[mBEEF] InAg4 [No. 166] (remark: doubtful: it includes the strain energy of another functional's geometry): formation energy = 0.03 eV per atom
[SCAN] ordered AlAs0.6Sb0.4 [No. 44] (remark: doubtful: it includes the strain energy of another functional's geometry): formation energy = -0.42 eV per atom
[DFT-r2SCAN] SnVSSe3 [No. 6], 2D slab, 1L (remark: doubtful: it includes the strain energy of another functional's geometry): formation energy = -0.58 eV per atom
[DFT-PBEsol] Ga2Ni2Ca [No. 129]: formation energy = -0.45 eV per atom
[DFT-HSE06] CoPd2Ge8 [P-1] (remark: doubtful: it includes the strain energy of another functional's geometry): formation energy = -0.01 eV per atom
[SevenNet-l3i5+D3(BJ) (machine-learned potential)] ordered InP0.6As0.4 [No. 5]: formation energy = -0.19 eV per atom
[rVV10] ordered ZrS1.25Se0.25Te0.5 [No. 6]: formation energy = -1.43 eV per atom
[OFR2] Ni5Pd2Co7 [No. 156] (remark: doubtful: it includes the strain energy of another functional's geometry): formation energy = 0.07 eV per atom
[PET-OMat-S (machine-learned potential)] Ga2Ba3Ge2 [No. 71]: formation energy = -0.55 eV per atom
[DFT-PBEsol] In5As4Sb [I-4]: formation energy = -0.18 eV per atom
[MACE-MPA-0 (machine-learned potential)] Ba2Se3 [No. 36]: formation energy = -1.59 eV per atom
[MACE-MPA-0+D3(BJ) (machine-learned potential)] Ti2ZrGeO8 [No. 35]: formation energy = -2.92 eV per atom
[mBEEF] L21 AlPd2Sc (remark: doubtful: it includes the strain energy of another functional's geometry): formation energy = -1.08 eV per atom
[DFT-HSE06] ZnSc3N [No. 74]: formation energy = -1.09 eV per atom
[PET-OMAD-S (machine-learned potential)] Na2CdSiSe2S2 [C2]: formation energy = -0.84 eV per atom
[rMS-RPBEl] YScAu2Ge2 [P3m1] (remark: doubtful: it includes the strain energy of another functional's geometry): formation energy = -0.90 eV per atom